rev-vdW-DF2 run on WO2F/W(110) finished: shortest bond from adsorbate W to surface W = 2.60 Å, shortest bond from adsorbate O to surface W = 2.05 Å, W-F bond length within the adsorbate = 1.90 Å, longest W-O bond length within the adsorbate = 2.25 Å
ωB97M-V/SMD//B3LYP-D4 with 12 explicit outer waters run on substitution of H2O in [Ni(H2O)6]²⁺ by I⁻ to give [NiI(H2O)5]⁺ in water (remark: this method missed its lab check; the method's mean absolute error on like measurements is 1.8 log units) finished: log10 of the binding constant at 25 °C = -1.6, standard Gibbs energy of reaction at 25 °C = 8.9 kJ/mol
HISS + transition-state theory with r2SCAN prefactors run on V_O in amorphous In-Ga-Zn-O (In:Ga:Zn = 1:3:2 at. ratio), realization no. 2 of the 168-atom cell (remark: a learned potential made the glass; not checked against measurements) finished: log10 of the defect's diffusivity in cm²/s (at 100 °C, Fermi level at the conduction band minimum, with trapping at charge 0) = -37.3, log10 of the defect's diffusivity in cm²/s (at 200 °C, Fermi level at the conduction band minimum, with trapping at charge 0) = -29.5, log10 of the defect's diffusivity in cm²/s (at 300 °C, Fermi level at the conduction band minimum, with trapping at charge 0) = -24.4, log10 of the defect's diffusivity in cm²/s (at 400 °C, Fermi level at the conduction band minimum, with trapping at charge 0) = -20.8
LDA run on B1-SrO/B1-BaO (111) superlattice, space group R-3m, 1 then 1 cation planes repeated, stress-free, pseudocubic axes c ≥ b ≥ a (remark: the same calculation in r2SCAN+rVV10 missed its lab check) finished: soft-mode frequency along a = 79 cm-1, soft-mode frequency along b = 79 cm-1, soft-mode frequency along c = 79 cm-1, soft-mode share of the ionic permittivity along a = 0.11, soft-mode share of the ionic permittivity along b = 0.11, soft-mode share of the ionic permittivity along c = 0.11